## Ba2Sr2Cu (P4/mmm)
PBEsol results
DOS near EF (about ±0.2 eV): 1.036 states/eV per atom
isotropic shear modulus μ (Hill approximation): 8.43 GPa
isotropic Young's modulus in the Voigt–Reuss–Hill (VRH) scheme: 21.44 GPa
C11: 26.08 GPa
C12: 12.17 GPa
C13: 9.08 GPa

## Ag2Al7 (P-31m)
r2SCAN results
calculated band gap: 0.00 eV

## ScTiP2 (P4/mmm)
RPA@r2SCAN results
E_form: -1.33 eV/atom

## CaLaRu2Sn2 (P4mm), +4.5% biaxial strain in the (001) plane
r2SCAN results
lattice constant a: 4.798 Å
unit-cell parameter c: 6.801 Å
volumetric mass density: 6.559 g/cm^3
average nearest-neighbor distance: 2.871 Å
smallest first-neighbour distance of ruthenium: 2.749 Å
longest Ru–neighbour distance in the first coordination sphere: 2.750 Å

## FePtNi2N (P4/mmm)
r2SCAN-L results
remark: not the ground state
DOS near EF (about ±0.4 eV): 0.908 states/eV per atom
spin polarisation of the electronic states near the Fermi level: -1.38 %
largest on-site spin moment: 2.740 Bohr magnetons

## Ca2CuAl3 (R-3m)
r2SCAN results
cell volume per atom: 20.0 Å³ per atom

## AgCoB (P4/nmm)
PBEsol results
remark: without LO-TO splitting
highest phonon wavenumber at q = 0 (without LO–TO splitting): 565 cm^-1

## SnGe3S2Se2 (R3m)
HSE12s results
remark: doubtful: it relaxed to a cell whose proportions differ from the given one's by over 8%
cell volume per atom: 23.4 Å³ per atom

## MgCd2S3 (P-3m1), +4.5% biaxial strain in the (0001) plane, other dimensions held
PBEsol results
E_strain: 40.84 meV atom⁻¹
average in-plane stress (σxx + σyy)/2 (tensile > 0): 6.955 GPa

## Na2CuAs (Cmcm), -1% uniaxial strain along [001]
HSE06 results
lowest zone-center optical phonon frequency (negative if imaginary): 92.41 cm^-1

## RuIr5 (Cmmm), +1% biaxial strain in the (001) plane
PBEsol+DMFT results
max. long-lived d moment (PM state): 0.120 Bohr magnetons
highest instantaneous on-site magnetic moment of the d electrons: 1.572 Bohr magnetons
quasiparticle mass renormalisation: 1.041

## CdGa4As4S (R3m)
PBEsol results
lowest zone-center optical phonon frequency (negative if imaginary): 37.07 cm^-1
direction-averaged lattice contribution to the thermal conductivity at 300 K: 14.81 W/mK
lattice thermal conductivity κ⊥ (normal to c) at 300 K: 17.53 W/mK
isotopically pure lattice thermal conductivity κ_pure at 300 K, averaged over x, y and z: 15.12 W/mK

## Na2MgSbH (P4/mmm)
SCAN results
E_form: -0.36 eV/atom

## CaMgZnAl (F-43m), at 1.5 GPa
r2SCAN+D4 results
cell volume per atom: 20.3 Å³ per atom

## SrTiNb2O8 (C2/m)
PBEsol results
calculated smallest direct gap: 2.958 eV

## V4GaAlN2 (P-6m2)
HSE06 results
calculated band gap: 0.00 eV

## Sc2PbHfO6 (R3)
vdW-DF3-opt1 results
remark: without LO-TO splitting
highest phonon wavenumber at q = 0 (without LO–TO splitting): 665 cm^-1

## MgInAlSeS3 (P1)
PBEsol results
E_form: -0.97 eV/atom

## Ag2ZnI4 (P-42m)
r2SCAN results
calculated smallest direct gap: 2.434 eV

## In6GaP2As5 (R3m)
PBEsol results
isotropic shear modulus μ (Hill approximation): 28.73 GPa
isotropic Young's modulus in the Voigt–Reuss–Hill (VRH) scheme: 74.24 GPa
C11: 101.9 GPa
C12: 40.11 GPa
C13: 34.25 GPa
C33: 114.2 GPa

## CrPt2Pd (P4/mmm)
MACE-MPA-0 (machine-learned potential) results
lowest zone-center optical phonon frequency (negative if imaginary): 111.9 cm^-1

## MnCo3Ga4 (P4/mmm), +1% uniaxial strain along [001]
PBEsol+DMFT results
max. long-lived d moment (PM state): 2.641 Bohr magnetons
highest instantaneous on-site magnetic moment of the d electrons: 3.045 Bohr magnetons

## Mg2AuAg (Fm-3m), started as I4/mmm
PBEsol results
cell volume per atom: 17.4 Å³ per atom

## MgPb2S3 (Immm)
PET-OMat-S (machine-learned potential) results
remark: without LO-TO splitting
highest phonon wavenumber at q = 0 (without LO–TO splitting): 234 cm^-1

## In3SbTe2 (Immm), at 2 GPa
r2SCAN+SOC results
DOS near EF (about ±0.2 eV): 0.268 states/eV per atom

## Cd2MnS3 (P6_3mc), +2% biaxial strain in the (11-20) plane
r2SCAN+rVV10 results
remark: not the ground state
largest on-site spin moment: 4.481 Bohr magnetons

## ScCuSSe (P3m1)
PBEsol results
remark: without LO-TO splitting
highest phonon wavenumber at q = 0 (without LO–TO splitting): 352 cm^-1

## MgTe (R3m)
PET-OMat-S (machine-learned potential) results
direction-averaged lattice contribution to the thermal conductivity at 300 K: 10.33 W/mK
lattice thermal conductivity κ⊥ (normal to c) at 300 K: 10.35 W/mK
κph ∥ c at 300 K: 10.28 W/mK
isotopically pure lattice thermal conductivity κ_pure at 300 K, averaged over x, y and z: 10.68 W/mK

## Sr2SeH2 (I4/mmm), on the lattice of Sr2TeH2
LDA results
calculated smallest direct gap: 2.162 eV

## CoSnO3 (R-3)
LDA results
magnetic moment per atom: 0.60 μ_B/atom

## FeNi2ZnN (P4/mmm)
HSE06 results
DOS near EF (about ±0.2 eV): 0.253 states/eV per atom
spin polarisation of the electronic states near the Fermi level: 1.91 %

## SiO2 (P-3m1)
vdW-DF-cx results
lowest zone-center optical phonon frequency (negative if imaginary): 545.1 cm^-1